Computed values

S at a vacancy trap on the V sublattice of VSi2 [No. 180] (S coordinated by 6 Si and 1 V) was studied in r²SCAN, where its minimum S-Si distance equals 2.15 angstrom, its minimum S-V distance equals 2.45 angstrom and its off-centre distance of sulfur from the closest ideal vanadium site (vacated) equals 0.83 angstrom.